Simulation summary

Q: What does HISS give for C at the O position (C_O) in monoclinic HfO₂ (P2₁/c) (4-fold Hf-coordinated O site, mean distance 2.20 Å, total magnetic moment 0 μB for q = 0 and 1 μB for q = -1) (remark: one charge is never the lowest (negative U); a lower electronic state was found; the host also self-traps holes; such values missed their lab check)?
A: The photon energy of vertical emission on hole capture at charge -1, if radiative is 1.34 eV.

Q: What does DFT-HSE06 give for a Sn-vacancy complex (Va_Si–Sn_Si) in diamond cubic Si (net magnetization 1 μB (q = -1), 0 μB (q = -2)) (remark: it has rearranged away from the named sites; such energies were too low in their lab check)?
A: The Eem for electron capture at q = -1 (vertical, if radiative) is 0.14 eV, the vertical photoionization energy for electron emission from charge state -2 is 0.25 eV, the photon energy of vertical emission on hole capture at charge -2, if radiative is 0.89 eV and the vertical valence-band-to-defect transition energy, initial charge -1 is 0.99 eV.

Q: What does HISS give for Nb at the Si position (Nb_Si) in beta-Si₃N₄ (net magnetization 0 μB (q = +1), 1 μB (q = 0)) (remark: such values missed their lab check)?
A: The Eem for electron capture at q = +1 (vertical, if radiative) is 2.98 eV, the vertical photoionization energy for electron emission from charge state 0 is 4.53 eV, the photon energy of vertical emission on hole capture at charge 0, if radiative is 2.10 eV and the vertical valence-band-to-defect transition energy, initial charge +1 is 3.64 eV.